Simulation summary

We ran DFT (r2SCAN) on a (0001) film of NiCu2Al2 (approximately 10 Å thick, indexed in the ordered unit cell, with Mg on the outermost Al sites) and found that its calculated band gap is 0.00 eV. We ran evGW0@PBEsol on MgMoN2 in P63/mmc and found that its calculated band gap is 1.37 eV. When LaHS2 in #11 is calculated with hybrid DFT (HSE06), the calculated band gap is 3.26 eV. We ran HSE12s+SOC on a (100) film of PtTe5 (thickness of about 10 Å, with substitution of the outermost Te by S) and found that its calculated band gap is 0.00 eV. We ran DFT (r2SCAN) on the (101) surface of W3MoCr2 in P4/mmm (8.7 Å film) and found that its calculated band gap is 0.00 eV. When Ca2Mg3Y (110) in #123 (film 10.8 angstroms in thickness) is calculated with HISS, the calculated band gap is 0.00 eV. We ran DFT (r2SCAN) on CoRhAs2S2 in #4 and found that its calculated band gap is 1.04 eV. We ran vdW-DF-cx on KNa2Au3P2 in #166 and found that its calculated band gap is 0.41 eV. We ran HISS on TaSb in P213 and found that its calculated band gap is 0.00 eV. We ran HISS on La2Si2O7 (110) in #12 (film 5.7 angstroms in thickness) and found that its calculated band gap is 5.70 eV. We ran hybrid DFT (HSE06) on ordered Hf1.5Ti2.5CN2 in #1 and found that its calculated band gap is 0.00 eV. We ran DFT (r2SCAN) on the (10-10) surface of Hf2Co3Al in P63/mmc (8.7 Å film) (remark: doubtful) and found that its calculated band gap is 0.00 eV. We ran HISS on AgAl3 (100) in #129 (film 7.2 angstroms in thickness) and found that its calculated band gap is 0.00 eV. We ran optB88-vdW on SrMg2Zn2 in #139 and found that its calculated band gap is 0.00 eV. We ran r²SCAN+D3(BJ)-ATM on V2Ti2O7 (010) in #12 (film 4.3 angstroms in thickness) and found that its calculated band gap is 0.59 eV. When Zr3Hf2TiGeSi2 in #38 is calculated with DFT (LDA), the calculated band gap is 0.00 eV. We ran WC on Ti2PdSi2 in #127 and found that its calculated band gap is 0.00 eV. We ran PBEsol+DMFT on Ir4Ni in #166 and found that its calculated band gap is 0.00 eV. We ran DFT (PBEsol) on Co8Al (100) in #139 (film 11.1 angstroms in thickness) and found that its calculated band gap is 0.00 eV. When a sheet of CuClI in #12 (2-layer slab) is calculated with PBEsol+D3(BJ), the calculated band gap is 0.00 eV. When Ag2HgSnS3Te in Cm is calculated with hybrid DFT (HSE06), the calculated band gap is 0.77 eV. When ScIn3GaN5 in Imm2 is calculated with hybrid DFT (HSE06), the calculated band gap is 1.33 eV. We ran r²SCAN+rVV10 on TiRe2S3Se3 in #8 and found that its calculated band gap is 0.21 eV. We ran DFT (PBEsol) on ordered Sb2Se0.5Te2.5 in #44 and found that its calculated band gap is 0.00 eV.